At the optB88-vdW//rev-vdW-DF2 level, the reaction MoCp2* + H* → Mo(Cp)* + CpH* on Mo(111) (remark: this method puts whole depositions too far uphill) shows a reaction energy for separately adsorbed reactants and products of -0.07 eV.
According to optB88-vdW//rev-vdW-DF2, cyclo[C(C(CH2)2)CH(O)CHC(CH)CHCH]* + O* → cyclo[C(C(CH2)2)CH(O)CHC(C)CHCH]* + OH* on Ru(0001) (remark: not checked against measurements) has a reaction energy for separately adsorbed reactants and products of 0.48 eV.